Calculated properties

At the r²SCAN level, V3Zn2Ga7 in P4/mmm (remark: the magnetic order is undecided) shows a largest local moment of 0.49 Bohr magnetons, a saturation magnetization of 0.03 T, a magnitude of the spin polarisation of the Fermi-level density of states of 25 % and a lowest energy among non-FM spin configurations, referenced to FM of 1 meV per magnetic atom.

According to PET-MAD, on a structure that it relaxed and DFT didn't, the (121) surface of Pd4Zn in I4/m has an O adsorption energy from a machine-learned potential (structure relaxed with the same potential) of 1.29 eV, an E_ads(OH) from MLIP relaxation of 0.29 eV and a ΔE_ads(O) − ΔE_ads(OH) (MLIP energies, MLIP-relaxed geometry) of 1.00 eV.

At the r²SCAN+rVV10 level, half-Heusler LiGaSi shows a ρ_calc of 3.49 g/cc, an energy relative to the most stable decomposition products of 12 meV atom⁻¹ and a cohesive energy Ec of 3.39 eV/atom.

At the r²SCAN level, Rb3MoHO4 in I4/mcm shows a net magnetic moment μ of 0.00 Bohr magnetons per atom.

At the PET-OMat, on slabs that it relaxed and DFT didn't level, Li2ZrN2 in P-3m1 shows a Wulff-averaged surface energy from slabs optimized solely with a machine-learned force field of 0.68 J m⁻², a surface area contribution of the main facet family to the equilibrium morphology (slabs optimised with an ML potential alone) of 53 %, a flatness of the equilibrium crystal shape from slabs relaxed only with a machine-learned interatomic potential of 2.19, an elongation of the equilibrium crystal habit, based on surface slabs optimised with a machine-learned potential alone of 1 and an equilibrium morphology sphericity from slabs optimized solely with a machine learning force field of 0.76.

According to r²SCAN, DyNi4P2 in P42/mnm (remark: 4f moments left out) has a net magnetic moment μ of 0.00 Bohr magnetons per atom.

At the PBE level, Lu2In in P6_3/mmc shows a formation energy from the elements of -0.32 eV/atom.

According to r²SCAN, a doped diamond (C) sample (dopant Be, dopant density 10^18.5/cm³, growth temp. 1600 °C) (remark: an upper limit) has a log10 of the number of compensating elementary charges per cm³ of 12.